DFT results

1. tetragonal CuCo8 (I4/mmm): r2SCAN meta-GGA density of states at the Fermi level 0.62 per eV per atom